Simulation summary

- Ca3(SO4)3·2H2O (C2, No. 5): r²SCAN shifted to the HSE06 gap photon energy at which the direct absorption coefficient reaches 1 μm⁻¹ 8.50 eV, calculated optical absorption onset relative to E_g 0.62 eV, photon energy at which the direct absorption coefficient reaches 10 μm⁻¹ 9.08 eV, optical absorption coefficient for vertical transitions at a wavelength of 589 nm 0.00 per μm, ideal solar conversion efficiency of a 0.5 micron thick PV cell without phonon-assisted absorption 0.0 %
- Br6 Np1 Rb1 Sr1 (P-31c, No. 163): r²SCAN+U calculated minimum direct band gap 2.88 eV, calculated band gap in the presence of spin-orbit coupling 2.73 eV
- Cr1 F6 Hg1 Rb1 (P312, No. 149): r²SCAN+U shifted to the HSE06 gap n_o(589 nm) 1.53, refractive index along the c axis at 589 nm 1.47
- Ba3 Ce2 N6 Np1 (C2/m, No. 12): HSE06 calculated band gap 0.00 eV
- Y2RuGa3 (P63/mmc): r2SCAN electronic density of states at the Fermi level N(E_F) 0.37 per eV per atom
- Br3 Cu2 Rb1 (Cmcm, No. 63): r²SCAN+rVV10 shear modulus 8.9 GPa, tensile modulus 23.3 GPa, Poisson's ratio 0.31, calculated density 4.62 g/cm^3, B 18.1 GPa, universal anisotropy index (5G_V/G_R + K_V/K_R − 6) 1.4
- La3 N4 Th1 (Cmmm, No. 65): r2SCAN volume 18.2 A^3/atom
- Ca1 F5 Mo1 (C2/c, No. 15): HSE06 calculated minimum direct band gap 3.80 eV